Ba2V2O7 (barium divanadate) (space group C2/m, no. 12), (110) slab, film thickness 12.3 Å | HSE12s (remark: doubtful: it includes the strain energy of another functional's geometry) | γ_surf: 0.4 J/m2
Al2Zn2Ca (space group I4/mmm, no. 139), (100) slab, film thickness 8.2 Å | DFT-HSE06 (remark: doubtful: it includes the strain energy of another functional's geometry) | γ_surf: 1.1 J/m2
Al4Ni (space group I4/mmm, no. 139), (110) slab, film thickness 7.8 Å | optB86b-vdW (remark: doubtful: it includes the strain energy of another functional's geometry) | γ_surf: 1.4 J/m2
Ag4In (space group R-3m), (10-11) surface, 5.1 Å film | r²SCAN+D3(BJ) (remark: doubtful: it includes the strain energy of another functional's geometry) | γ_surf: 1.0 J/m2
Zn2Cd2S3Te (space group R3m, no. 160), (11-20) slab, film thickness 4.0 Å | DFT-PBEsol | γ_surf: 0.2 J/m2
RuN2 (ruthenium dinitride) (space group Pnnm, no. 58), (100) slab, film thickness 10.2 Å | DFT-HSE06 (remark: doubtful: it includes the strain energy of another functional's geometry) | γ_surf: 2.6 J/m2
Fe3Mn (space group P4/mmm, no. 123), (110) slab, film thickness 5.9 Å | DFT-PBEsol (remark: doubtful: the cells may be in different spin or electronic states, so their differences needn't come from the stated change) | γ_surf: 2.8 J/m2
CdGeN2 (cadmium germanium nitride) (space group Pna2_1, no. 33), (010) slab, film thickness 6.9 Å | PET-OMat-S (machine-learned potential) | γ_surf: 1.3 J/m2
NbNi2 (space group P63/mmc), (10-10) surface, 4.1 Å film | BEEF-vdW (remark: doubtful: it includes the strain energy of another functional's geometry) | γ_surf: 2.3 J/m2
Mo2Ta (space group P4/mmm, no. 123), (110) slab, film thickness 4.5 Å | vdW-DF3-opt1 (remark: doubtful: it includes the strain energy of another functional's geometry) | γ_surf: 3.1 J/m2
Li4BaAs2 (space group R-3m), (11-20) surface, 11.1 Å film | DFT-HSE06 | γ_surf: 0.7 J/m2
RhFeTi4 (space group P4/mmm, no. 123), (101) slab, film thickness 11.4 Å | r²SCAN+rVV10 (remark: doubtful: it includes the strain energy of another functional's geometry) | γ_surf: 2.7 J/m2
WMo2Ru3 (space group P-6m2), (11-20) surface, 6.9 Å film | DFT-HSE06 (remark: doubtful: it includes the strain energy of another functional's geometry) | γ_surf: 3.0 J/m2
GaAg2SrS4 (space group I-42m, no. 121), (100) slab, film thickness 6.7 Å | r²SCAN+D3(BJ) (remark: doubtful: it includes the strain energy of another functional's geometry) | γ_surf: 0.6 J/m2
half-Heusler CdNaAs, (110) slab, film thickness 9.2 Å | DFT (LDA) | γ_surf: 0.5 J/m2